GaAgLu2 in #123, under 6 GPa pressure by r2SCAN -> density of states within about 0.2 eV of the Fermi level 0.451 states/eV per atom